formula	space group	system	functional	density of states N(E) averaged over approximately E_F ± 0.2 eV [states/eV per atom]	average v_F [10⁵ m/s]
In2NaSr	Fm-3m, No. 225	-0.8% strain applied along the [110] axis	WC	0.526	7.985